First-principles data

1. bare (0001) surface of β-Si3N4 in a reconstructed form, one impact of a neutral 25 eV Ne atom, normal impact, in-plane distance from the aim point 1.78 Å for N (depth 0.8 Å) and 0.46 Å for Si (depth 1.9 Å), sample at 0 K, depths referenced to the topmost host atom, negative outward: r2SCAN molecular dynamics (remark: one trajectory, not a mean) projectile KE after 30.4 fs 5.20 eV, projectile KE after 39.2 fs 5.57 eV, projectile KE after 48 fs 4.72 eV, projectile KE after 57.5 fs 5.14 eV, projectile KE after 66.6 fs 5.50 eV, projectile KE after 75.5 fs 5.63 eV
2. hydroxylated monoclinic HfO2(-111), with 2.3 terminal OH, 2.3 bridging OH and 2.3 H2O per nm², one impact of a neutral 50 eV Ar atom, incident along the normal, aimed at a point 0.1 Å from the highest Hf atom, on a line that passes 1.78 Å from O 1.0 Å below the top and 0.10 Å from Hf 2.1 Å below the top, slab at 0 K, at the moment of the greatest force on the projectile: r2SCAN molecular dynamics (remark: the pseudopotentials make the closest collision's repulsion too high; the total energy wasn't well conserved; one trajectory, not a mean) E_kin,proj 0.87 eV